compound & space group & system & method & remark & result \\
\hline
AlAs & F-43m & Ti on Al's site at the antiphase boundary on (110), after sliding sideways from the ideal structure, charge +1 & r²SCAN & not checked against measurements & segregation energy (on the site nearest the fault plane, negative if bound) 0.365 eV; segregation energy (on the lowest site near the fault, negative if bound) -0.096 eV \\
O interstitial in amorphous In-Ga-Zn-O (In:Ga:Zn = 1:1:2) & - & at a site where it rests at charge 0 as a peroxide ion, with O bonded to Zn at 2.01 Å, In at 2.17 Å, and O bonded to Zn at 1.97 Å, In at 2.29 Å & r²SCAN & a learned potential made the glass; not checked against measurements, and a related check on crystals missed; the RPA puts such levels lower in energy; one site in one model; includes a lasting rearrangement of the glass & transition level below conduction band (0/-2) 0.78 eV \\
O₂Ge≡Ge• centre near the GeO2/Ge(001) interface, model 2 & - & 1.2 Å into the amorphous GeO2 from interface 1 & TASK & one site in one model; the same calculation in HSE06 missed its lab check & transition level above valence band of Ge (+1/-1) 0.22 eV \\
a free-standing (011) film of 8 cation layers cut from monoclinic (P21/c) HfO2 & - & with 2 H2O taken up on each face per 37 Å² cell & r²SCAN+rVV10 & not checked against measurements & mean bond length in cation layer 1 (counted from the surface, mean of both faces) 2.091 Å; mean bond length in cation layer 2 (counted from the surface, mean of both faces) 2.118 Å; mean bond length in cation layer 3 (counted from the surface, mean of both faces) 2.123 Å; mean bond length in cation layer 4 (counted from the surface, mean of both faces) 2.123 Å \\
reaction Ti(cyclo[CCHCHCHCH])(Cp)* → Ti(Cp)* + cyclo[CCHCHCHCH]* on Si-terminated C54-TiSi2(111) & - & - & harmonic transition-state theory on optB88-vdW//rev-vdW-DF2 & the same calculation in rev-vdW-DF2 missed its lab check on barriers; the surface itself rearranges & log10 of the backward rate constant in s⁻¹ (300 °C, per site at unit coverages) 3.9 \\
reactant complex of the gas-phase oxygen transfer Ir(C2H4)Cp + N2O → IrO(C2H4)Cp + N2 & - & singlet & r²SCAN-D4//ωB97X-D3(BJ) & not checked against measurements & enthalpy at 298 K relative to the separated reactants -97.7 kJ/mol \\
F/NH-terminated a-Si3N4 (4.3 F/nm², 4.3 NH/nm²) & - & etch step (*N)2SiF2 + COF2(g) → (*N)SiF3 + *N(COF) (COF2 breaking the Si-N back bond; once the site has reacted with 1 HF), at the Si that starts bonded to F at 1.58, F at 1.58, N at 1.72 and N at 1.74 Å, whose 1.72 Å bond breaks, 1.16 nm² cell & r²SCAN+rVV10 & its edge-sharing tetrahedra may be unusually reactive; one patch of a glass that a learned potential made; one site of one small amorphous model; the surface is metastable, as it has a lower form & change in the cell's outward dipole (with the products adsorbed, from the surface before the step) -0.35 e Å \\
SiF3I⁺ → I⁺ + SiF3 in the gas phase & - & - & ωB97M-V//ωB97X-D3(BJ) & not checked against measurements & dissociation energy at 0 K 3.44 eV \\
e + Ir(OAc)2 → OAc + Ir(OAc)+ + 2e (dissociative ionization, gas phase) & - & - & r²SCAN-D4//ωB97X-D3(BJ) & not checked against measurements & thermochemical threshold energy at 0 K 12.56 eV \\
layered hexagonal (held flat) Al0.83Sc0.17N with compensating vacancies on 4.17% of the cation sites and compensating vacancies on 4.17% of the N sites & - & stress-free, one quasi-random Al38Sc8N46 cell & GGA-PBEsol & the same calculation in HSE06 missed its lab check & theoretical band gap (counting any defect levels) 1.16 eV \\
gaseous GeH2(iBu) & - & name: dihydrido(isobutyl)germanium & binary-encounter-Bethe (BEB) theory on Hartree-Fock orbitals with an ωB97M-V threshold & not checked against measurements & electron-impact ionization rate coefficient (Maxwellian electrons, kT = 2 eV) 5.5e-16 m³/s; electron-impact ionization rate coefficient (Maxwellian electrons, kT = 3 eV) 3.6e-15 m³/s; electron-impact ionization rate coefficient (Maxwellian electrons, kT = 5 eV) 2.1e-14 m³/s; electron-impact ionization rate coefficient (Maxwellian electrons, kT = 10 eV) 1.1e-13 m³/s \\
InGaZnO4 quenched into the amorphous state at 270 K ps⁻¹ & - & H atom (neighbours Ga at 1.61 Å (which has 3 O), Ga at 1.75 Å (4 O); nearest O at 2.67 and 2.72 Å) at an O vacancy holding one H (charge +1; as H on metal; the missing O was bonded to 1 In and 2 Ga; nearest metals Ga at 1.8 Å, Ga at 2.0 Å, In at 2.5 Å, In at 3.2 Å and Zn at 3.2 Å) & LAK on r²SCAN geometries & such values missed their lab check, which had only other elements; a learned potential made the glass; includes a lasting rearrangement of the glass & quadrupole coupling C_Q of ²H 0.091 MHz; field-gradient asymmetry η 0.30 \\
rocksalt MgO & - & Ni_{Mg}, neutral, 2 unpaired electrons, 1e20 defects/cm³ & HSE06 (partly with r²SCAN force constants) + T-matrix and Boltzmann transport & the same calculation in r2SCAN missed its lab check; leaves out scattering by the defect's spin or reorientation & mean phonon-defect scattering rate from the force-constant change alone (2 THz) 0.013 ns⁻¹; mean phonon-defect scattering rate from the force-constant change alone (3 THz) 0.064 ns⁻¹; mean phonon-defect scattering rate from the force-constant change alone (4 THz) 0.19 ns⁻¹; mean phonon-defect scattering rate from the force-constant change alone (6 THz) 0.88 ns⁻¹; mean phonon-defect scattering rate from the force-constant change alone (8 THz) 5.9 ns⁻¹; mean phonon-defect scattering rate from the force-constant change alone (12 THz) 12 ns⁻¹ \\
isolated neutral S–La atom pair & - & lowest electronic state found, head-on collision, by centre-of-mass energy & scalar-relativistic LDA & not checked against measurements & distance of closest approach (at 1 eV) 1.728 Å; distance of closest approach (at 3 eV) 1.683 Å; distance of closest approach (at 10 eV) 1.566 Å; distance of closest approach (at 30 eV) 1.380 Å; distance of closest approach (at 100 eV) 1.111 Å; distance of closest approach (at 300 eV) 0.833 Å \\
MnP-type NiSi & - & r2SCAN structure, axes b < a < c & LAK + Boltzmann transport with a constant mean free path & the same calculation in r2SCAN missed its lab check & ordinary weak-field Hall coefficient at 295 K (negative if electron-like) (field along a) 0.820 ×10⁻¹⁰ m³/C; ordinary weak-field Hall coefficient at 295 K (negative if electron-like) (field along b) -3.86 ×10⁻¹⁰ m³/C; ordinary weak-field Hall coefficient at 295 K (negative if electron-like) (field along c) 0.396 ×10⁻¹⁰ m³/C; ordinary weak-field Hall coefficient at 295 K (negative if electron-like) (averaged over directions) -0.880 ×10⁻¹⁰ m³/C \\
Yb-substituted wurtzite AlN (8.33% cation-site substitution) & - & stress-free, one quasi-random Al44Yb4N48 cell & HSE & the same calculation in r2SCAN+rVV10 missed its lab check & optical permittivity perpendicular to c 4.32; optical permittivity along c 4.50 \\
Ru (0001), bare & - & (cyclopentadienyl)trimethoxohafnium adsorbed, 1.01 nm² cell & r²SCAN+rVV10 & - & shortest distance from the molecule's Hf to the surface's Ru 2.62 Å; shortest distance from the molecule's O to the surface's Ru 2.10 Å; elongation of the molecule's most stretched Hf-O bond on adsorption 12 %; net Bader charge of the adsorbed molecule -0.20 e \\
aqueous C2H4O7P2⁴⁻ & - & singlet, protonated at alcohol O; ligand, in any protonation state: 1-hydroxyethane-1,1-diphosphonate & B3LYP-D4/C-PCM with no outer waters & - & O-H bond length of the most positive H 0.977 Å; zero-point energy 216.3 kJ/mol \\
HfF4(100) slab & - & reaction Hf* + 4 F* + HBr(g) → Hf vacancy + HfF3Br(g) + HF(g) at a top Hf atom (originally bonded to 6 F), 1.52 nm² cell & ωB97M-V//r²SCAN+rVV10 & r2SCAN+rVV10 missed its lab check on which materials etch & overall reaction energy per atom removed 3.86 eV \\
amorphous HfO2 and amorphous SiO2 between TiN(001) electrodes with 1.7 more O per nm² & - & model's 13 Hf atoms bonded to seven O in the amorphous HfO2 in a stack & PBEsol on r²SCAN geometries & atoms' shifts narrowly missed their lab check; one small model of the interface; the shift's zero is unsure by a few tenths of an eV; the frozen core made Hf's shifts 21% too large in test molecules & mean initial-state Hf 4f binding-energy shift (relative to the mean line 3 to 5.5 Å from the metal in the amorphous HfO2) 0.38 eV; lowest initial-state Hf 4f binding-energy shift (relative to the mean line 3 to 5.5 Å from the metal in the amorphous HfO2) -0.41 eV; highest initial-state Hf 4f binding-energy shift (relative to the mean line 3 to 5.5 Å from the metal in the amorphous HfO2) 0.83 eV \\
an intermediate of the gas-phase ligand exchange Ni(acac)2 + BH3 → NiH(acac) + BH2OC(CH3)(CHC(CH3)(O)) & - & triplet, with both the old and the new bonds; acac: acetylacetonate & ωB97X-D3(BJ) & - & Ni-B distance (additional bond between the two reactants) 2.52 Å; Ni-B Mayer bond order (additional bond between the two reactants) 0.16; total Hirshfeld charge on the first reactant's atoms 0.27 e; net spin population on the first reactant's atoms 1.95 \\
Ge(100)-(2×1), with one H on each dimer atom & - & band of the Ge-H stretch of GeH bonded to three Ge (2 modes per cell) at the reacting site after the step Ge-H* + MoO2Cl2 → Ge-MoO2Cl* + HCl, 1.3 nm² cell & rev-vdW-DF2 & the product may have lower forms & harmonic wavenumber (intensity-weighted mean) 1997 cm-1 \\
the reaction Nb(CH3)2* → Nb(CH2)(CH3)* + H* on Si-terminated NbSi2(10-12) & - & - & harmonic transition-state theory on optB88-vdW//rev-vdW-DF2 & the same calculation in rev-vdW-DF2 missed its lab check on barriers & log10 of the backward rate constant in s⁻¹ (300 °C, per site at unit coverages) 1.8 \\
In-Zn-O in the amorphous phase (In:Zn at. ratio 2:1) & - & O atom (bonded to 2 In and 2 Zn; 2.76 Å from the defect) at an O vacancy holding two H (charge 0; as two H on metals; the missing O was bonded to 2 In and 2 Zn; nearest metals In at 2.1 Å, Zn at 2.2 Å, Zn at 2.3 Å, In at 2.3 Å and Zn at 3.3 Å) & LAK on r²SCAN geometries & such values missed their lab check; a learned potential made the glass; the sign means little, as η is near 1 & quadrupole coupling C_Q of ¹⁷O 1.39 MHz \\
zinc-blende SiGe & F-43m & interstitial B, an ordered alloy, charge 0, spin 1/2, about Cs symmetry, nucleus: Ge with 4 Si at 2.41 to 2.47 Å, 3.47 Å from the atom with the most spin & PBEsol on HSE06 geometries & this charge is never the stable one; the isotropic part lacks core polarization & isotropic ⁷³Ge hyperfine coupling a -20.1 MHz; axial ⁷³Ge hyperfine coupling b (A∥ = a + 2b) 0.26 MHz \\
second transition state in the aqueous cleavage of the Si-O bond of SiF3-OPO(OH)2 (a cluster model of phosphosilicate glass) by OH⁻ & - & 3 further explicit waters, etchant at 1 mol/L, associative path; at this point: Si-O breaks & B3LYP-D4/C-PCM & - & Si-O distance (bond to the leaving group) 2.622 Å; magnitude of the imaginary frequency 53 cm-1 \\
corundum (Al2O3) & - & Ir_{Al}, net spin 3 μB at charge +3 and 2 μB at charge +2 & DD-r²SCAN & such barriers missed their lab check, and real ones can be far lower & classical capture barrier from the configuration-coordinate curves (hole capture at charge +2) 0.00 eV; Marcus capture barrier (hole capture at charge +2) 0.00 eV \\
gas-phase reaction SiCl3OCH(CH3)2 → SiCl3OC(CH3)2 + H & - & - & CCSD(T)//PBE0-D3(BJ) & not checked against measurements & reaction enthalpy at 298 K 404.3 kJ/mol \\
decomposition of adsorbed CNC(CH3)NCO to adsorbed CH3C(N)NC and adsorbed CO on the Ir(111) surface & - & - & rev-vdW-DF2 & - & N-C distance in the transition state (breaking bond) 2.06 Å; magnitude of the transition state's imaginary frequency (rigid slab) 291 cm-1; net Bader charge on the adsorbate in the transition state -0.71 e; zero-point correction to the forward barrier -0.07 eV \\
the gas-phase insertion SiH2I2 + SiCl2 → SiHCl2SiHI2 & - & - & transition-state theory with Eckart tunneling on ωB97M-V//ωB97X-D3(BJ) & this method missed its lab check on rates; may be far slower at low pressure & log10 of the reaction probability per collision (100 °C, high-pressure limit) -16.1; log10 of the reaction probability per collision (200 °C, high-pressure limit) -13.9; log10 of the reaction probability per collision (300 °C, high-pressure limit) -12.5; log10 of the reaction probability per collision (400 °C, high-pressure limit) -11.5 \\
Al5Y3O12 garnet & - & C_{O} & DD-RSH-CAM & the host's gap may be too wide & transition level above valence band (+4/+2) 4.01 eV; transition level below conduction band (+4/+2) 4.07 eV; transition level above valence band (+2/+1) 4.20 eV; transition level below conduction band (+2/+1) 3.89 eV; transition level above valence band (-1/-2) 6.24 eV; transition level below conduction band (-1/-2) 1.85 eV \\
intermediate in the aqueous cleavage of the Ga-O bond of Ga(OH)2(H2O)-OZn(OH)(H2O)2 (a cluster model of an oxide of In, Ga, Zn or Sn, such as IGZO or ITO) by F⁻ & - & 3 further explicit waters, etchant at 1 mol/L, a path on which the metal first binds the new group; at this point: with the bond whole and a new group other than water on the metal & B3LYP-D4/C-PCM & - & Ga-O distance (bond to the leaving group) 1.909 Å; Ga-F distance (new bond) 1.950 Å; angle between the new bond and the bond to the leaving group 90 degrees \\